Simulation summary

surface-fluorinated ($\bar{1}$11)-oriented monoclinic HfO$_2$ (fluorine areal density 18.3 nm⁻²), C atom (bonded to H, 2 C and Hf; one of 5 alike) of intact adsorbed HfCp(NMe2)3, coverage 0.76 × 10¹⁴ cm⁻² by PBEsol ΔSCF on r2SCAN+rVV10 geometries (remark: not checked against measurements; the surface is metastable, as it has a lower form; a bond of the surface opens) => C 1s ΔBE relative to C bound to H, 2 C and Hf in gaseous CpHf[N(CH3)2]3 1.18 eV
clean β-Si$_3$N$_4$(0001) surface, N atom (in C8H21N2Si; bonded to 2 C and Si, and to Si of the surface) of reacted SiH2(NEt2)2 (split into C8H21N2Si (on N and Si) and H (on Si)), coverage 0.67 × 10¹⁴ cm⁻² by r2SCAN+rVV10 (remark: the surface is metastable, as it has a lower form; other products may be lower) => shortest N–C bond length 1.52 Å, longest N–C bond 1.54 Å, N–Si bond length 1.86 Å, bond length between adsorbate N and surface Si 1.95 Å, height above the topmost non-hydrogen atom of the adsorbate-free surface 1.5 Å
monolayer of MoS2, then modified (S replaced by F: 2.9 per nm²), recoil ejection of MoF from the surface, kick along the outward normal to the group MoF as a whole with ligands that it shared with its neighbours, which has 5 Mo-S and 1 F-Mo bonds to the surface and whose Mo lies 1.53 Å below the highest atom, 1.40 nm² cell at 0 K, one trajectory after a recoil of 14.24 eV by r2SCAN molecular dynamics => max. displacement in the slab as the MoF group gets clear 0.69 Å
a-InGaO (In:Ga = 1:1), Ga atom (neighbours O at 1.86, 1.87, 2.00 and 2.03 Å; H at 1.65 Å; nearest metal In at 3.05 Å; 1.65 Å from the defect) at an O vacancy holding one H (charge +1; as H on metal; the missing O was bonded to 1 In and 2 Ga; nearest metals Ga at 1.9 Å, In at 2.2 Å, Ga at 2.4 Å, Ga at 2.9 Å and Ga at 3.5 Å) by LAK on r2SCAN geometries (remark: such values missed their lab check; a learned potential made the glass) => ⁷¹Ga quadrupolar coupling constant C_Q 19.5 MHz, quadrupolar asymmetry parameter η$_Q$ 0.77
a shorted capacitor of polar (Pca21) ZrO2 (001) between W(110) electrodes, 8 cation planes thick, bcc W strained to fit the film, abrupt single-domain model, polarization counted from cubic fluorite, with 1/2 F added for each outermost cation at its top interface, polarized toward the top interface, at the interface that the polarization points toward by r2SCAN+rVV10 (remark: not checked against measurements) => areal density of contacts between zirconium in the film and tungsten in the electrode 30.0 per nm², minimum distance between Zr in the film and W in the electrode 2.86 Å, mean separation of film Zr and electrode W atoms in contact across the interface 3.47 Å
the reaction HCOOH* → CHOH* + O* on Ir(211) precovered with 1.6 acac per nm², 1.82 nm² cell, acac: acetylacetonate by harmonic transition-state theory on rev-vdW-DF2 (remark: this method missed its lab check on clean surfaces' barriers; the layer rearranges into a lower form than its reference; the layer has a lower arrangement that the search missed; counts from the reactant's rearranged layer; the top may be too high, as its layer is in a higher form than the reactant's; the search may have missed a lower arrangement of the layer) => log10 k$_{fwd}$ (s⁻¹) at 200 °C 4.5, log10 k$_{fwd}$ (s⁻¹) at 300 °C 5.8, log10 k$_{fwd}$ (s⁻¹) at 400 °C 6.6
near-interfacial V_Si center in a Si$_3$N$_4$-on-Si(111) stack, 0.7 Å deep in the Si from interface 1, site with 1 N and 3 Si bonds by HSE06 (remark: one site in one model; a nearby site is lower; a lower state of another sort isn't counted; this method missed its lab check) => vertical CTL (0 → -1) referenced to the Si VBM 0.98 eV, energy gained by relaxing the defect in charge state -1 from the geometry of charge state 0 0.19 eV, vertical CTL (-1 → 0) referenced to the Si VBM 0.61 eV, energy gained by relaxing the defect in charge state 0 from the geometry of charge state -1 0.18 eV, 1D configuration coordinate offset ΔQ, charge states 0/-1 1.4 amu^½ Å
the reaction Mo(NH)(PF3)* → Mo(PF3)* + NH* on Mo/N-terminated β-Mo2N(001) by harmonic transition-state theory on rev-vdW-DF2 (remark: this method missed its lab check on barriers; close to its periodic image, so may depend on the cell's size; only an estimate, as no saddle converged) => log10 k$_{fwd}$ (s⁻¹) at 200 °C 10.9, log10 k$_{fwd}$ (s⁻¹) at 300 °C 11.6, log10 k$_{fwd}$ (s⁻¹) at 400 °C 12.0, log10 of the reverse rate constant in s⁻¹ at 300 °C, per site at unit coverages 13.1
hydroxylated β-Ga2O3(010), with 5.8 terminal OH and 5.8 bridging OH per nm², reaction O-H* + GaMe2Cl → O-GaMeCl* + CH4 (first ligand exchange), 1.37 nm² cell by RPBE//r2SCAN+rVV10 (remark: r2SCAN+rVV10 missed its lab check on barriers; a lower path may exist) => activation barrier relative to the adsorbed state 1.47 eV, saddle-point energy relative to the separated reactants 1.21 eV, ΔE‡_rev (adsorbed products) 1.93 eV
a single Pd adatom on bare α-quartz SiO2(0001), closed by siloxane bridges by r2SCAN+rVV10 => shortest distance to an O atom at the most stable adsorption site 2.25 Å, vertical distance above the outermost atom of the clean surface, at the minimum-energy site 1.94 Å, Bader partial charge at the energetically preferred site 0.03 e, adatom local spin magnetic moment, magnitude, by Hirshfeld analysis at the energetically most favourable site 0.00 μ_B
monoclinic ZrO2 (P21/c), C on O's site next to Ti on Zr's site, charge +1, spin 1/2, on the O site with 3 Zr at a mean 2.09 Å, about C1 symmetry, nucleus: Zr with 6 O at 2.04 to 2.28 Å and 1 C at 2.69 Å, 2.69 Å from the atom with the most spin by r2SCAN on HSE06 geometries (remark: hardly checked against measurements for such a metal; this charge is never the stable one; the isotropic part is numerically unsure by about 3 MHz; the isotropic part lacks core polarization; in a test radical the isotropic part was over 25% off the all-electron value) => isotropic component of the ⁹¹Zr hyperfine tensor -5.21 MHz
AlN(0001), with OH on three in four of the top Al atoms and H2O on the rest, surface O atom (bonded to H and Al, and to Hf of the adsorbate; donating an H bond to O; 0.1 Å above the adsorbate-free surface's top heavy atom) beside reacted Hf(NMe2)4 (turned into C8H26HfN4 (with H2 from the slab, on O)), coverage 1.00 per nm² by PBEsol ΔSCF on r2SCAN+rVV10 geometries (remark: its lab check passed, but had no case like this; the slab has an unscreened polarization field; the surface is metastable, as it has a lower form; the slab's own field lowers the top's lines by roughly 0.55 eV against the substrate's; other products may be lower) => O 1s BE (vs. E$_{vac}$ of the adsorbate-free surface, one-point calibration to experiment) 536.88 eV